Crystal & Space group & Method & Median energy of the optical transitions [eV] \\
\hline
AgAlTiSe₄ & I4̄ & DFT-PBEsol & 3.204 \\
Hg₂BiSbO₆ & R3̄ & G0W0+BSE & 5.567 \\